Calculated properties

Formula & Symmetry & Case & Method & Remark & Result & measured \\
\hline
tetragonal zirconium titanate (ZrTiO4) & P-4m2, tetragonal & at 4 GPa & PBE & doubtful & electron effective mass 1.07 m_e & - \\
trigonal W4S7Se & P3m1, trigonal & +1% biaxial strain in the (0001) plane, other dimensions held & GFN1-xTB (tight binding) & - & electron effective mass 0.57 m_e & - \\
SnGeTe2 & - & sheet & PBE & - & mean in-plane Young's modulus of the sheet 30.45 N/m & - \\
orthorhombic intermetallic TiWAl6 & Cmmm, orthorhombic & - & r2SCAN & - & density of states within about 0.2 eV of the Fermi level 0.214 states/eV per atom & - \\
tetragonal Ta3BC2 & I4/mmm, tetragonal & at 16 GPa & PBE & - & lattice constant a 3.142 Å; lattice constant c 13.35 Å; density 14.56 g/cm³; mean distance to the nearest neighbour 2.209 Å; mean distance from the Ta site to its 6 nearest neighbours 2.223 Å & - \\
monoclinic SnGe3SSe3 & Pm, monoclinic & - & HSE06@PBE & - & computed smallest direct gap 1.331 eV & - \\
orthorhombic Mg2Cd2SeTe3 & Fmm2, orthorhombic & +2.4% biaxial strain in the (001) plane & PBEsol & - & longest distance from Te to its first shell of neighbours 2.833 Å; strain normal to the (001) plane -3.537 % & - \\
monoclinic SnSiO4 & P2, monoclinic & +1.6% biaxial strain in the (100) plane, other dimensions held & HSE06 & - & computed band gap 4.0 eV & - \\
orthorhombic intermetallic AgMo3 & Cmmm, orthorhombic & - & LDA & - & density of states within about 0.2 eV of the Fermi level 0.650 states/eV per atom; mean Fermi velocity 6.046 10⁵ m/s & - \\
rhombohedral cadmium zinc selenide (CdZnSe2) & R3m, rhombohedral & +3% biaxial strain in the (0001) plane, other dimensions held & PET-OMAD-S+D3(BJ) (machine-learned potential) & - & energy relative to the unstrained cell 17.33 meV/atom; mean in-plane stress, positive in tension 3.558 GPa & - \\
ideal β-cristobalite GeO2 & Fd-3m & - & r2SCAN+D3(BJ) & - & computed band gap 3.5 eV & GeO2 (rutile, P42/mnm): band gap = 4.6 eV \\
MgPb3 & Pm-3m & - & PBEsol & - & lowest optical phonon at the zone centre (negative if imaginary) 40.47 cm⁻¹ & - \\